At the DFT-r2SCAN level, the Nd1 Ni1 Sb2(101) surface (P4/nmm, no. 129) shows an adsorption energy of intact CO (r²SCAN) of -1.71 eV.
According to DFT-r2SCAN, Al8 Ir1 Ni8 Si2 (R3m, no. 160) has a crystal density of 6.65 g/cm³, an energy relative to competing phases of 35 meV/atom, a cohesive energy (E_coh) of 4.98 eV atom⁻¹ and a Fermi-level density of states of 0.30 per eV per atom.
According to DFT-HSE06, Cu2 Hf1 O3 (Cm, no. 8) has a magnetic moment of 0.00 μ_B/atom.
According to DFT-r2SCAN, the (110) surface of SrNiCu4 (Cmmm) (no spin) has a surface energy σ of 1.22 J m⁻².
At the DFT-r2SCAN level, K2MgAu9 (Pmmm) shows a crystal density of 12.07 g/cm³, an energy relative to competing phases of 11 meV/atom, a cohesive energy (E_coh) of 3.17 eV atom⁻¹ and a Fermi-level density of states of 0.20 per eV per atom.
At the DFT-r2SCAN level, the Ba1 Ga1 O3 Sc1 Sn1 Sr1(011) surface (Pbcm, no. 57) shows a vacuum work function of 2.56 eV.
According to DFT-r2SCAN, Hf4 In1 S8 (R-3m, no. 166) has a crystal density of 5.22 g/cm³, an energy relative to competing phases of 23 meV/atom, a cohesive energy (E_coh) of 5.60 eV atom⁻¹ and a Fermi-level density of states of 0.32 per eV per atom.
At the r2SCAN+rVV10 level, the (20-1) surface of SnSe2 (stannic selenide) (C2/m, no. 12) shows a surface energy σ of 0.18 J m⁻².